First-principles data

1. Mn3CoCuO6 [R-3c]: r²SCAN maximum site-projected spin moment 4.400 μB
2. TiHfSr3O7 [I4mm], +1% isotropic strain within the (110) plane: LAK theoretical smallest direct gap 2.711 eV
3. Na3InS2 [Pmmm]: MACE-MPA-0 (machine-learned potential) (remark: without LO-TO splitting) highest optical phonon frequency at Γ 307 cm⁻¹
4. IrMoTi2Si4 [Pm]: revPBE theoretical electronic band gap 0.0 eV
5. ZrHfO4 [I4_1/a], +1% isotropic strain within the (001) plane: r²SCAN cell length a 5.117 angstrom, lattice parameter c 10.36 angstrom, density 8.171 g/cm^3, average nearest-neighbor distance 2.061 angstrom, d_min(Hf–first shell) 2.054 angstrom, longest Hf–X distance (X = first-shell neighbor) 2.054 angstrom
6. GeSb2Se2Te2 [Imm2]: LDA E_form -0.1 eV/atom
7. HgSiN2 [P3m1], at p = 7.5 GPa: GGA-PBE (remark: doubtful) N(E) within ~0.2 eV of E_F 0.077 states/eV per atom
8. TiSiC2 [P3m1], +1.2% isotropic strain within the (0001) plane: PET-OMAD-S+D3(BJ) (machine-learned potential) V/N 12 Å³/atom